Calculated properties

cubic VN(100) grown on cubic InSb(100) was studied in r2SCAN+rVV10, where its d_min (film–substrate) equals 2.67 Å and its potential step due to the interface dipole equals -0.43 eV.
Within r2SCAN+rVV10, tetragonal Sr2Nb5O9(001) grown on tetragonal ZnSnP2(100) is found to have a d_min (film–substrate) of 2.96 Å and a potential step due to the interface dipole of -2.39 eV.
Within r2SCAN+rVV10, hexagonal Pr(0001) grown on hexagonal AgAlO2(11-20) is found to have a d_min (film–substrate) of 2.28 Å and a potential step due to the interface dipole of -0.36 eV.
cubic PdSb2(100) grown on tetragonal K2UO4(001) was studied in r2SCAN+rVV10, where its d_min (film–substrate) equals 3.08 Å and its potential step due to the interface dipole equals 0.87 eV.